| formula | space group | theory | Debye temperature (elastic) [K] |
|---|---|---|---|
| BaGa2InZn | Imm2 | PBEsol | 251.3 |